DFT results

dissociative electron ionisation of an isolated PtBr3 molecule into PtBr2⁺, atomic bromine and 2 outgoing electrons was studied in ωB97M-V//ωB97X-D3(BJ) (remark: not checked against measurements; a ground state's spin is unsure), where its thermodynamic threshold energy at 0 K equals 11.55 eV.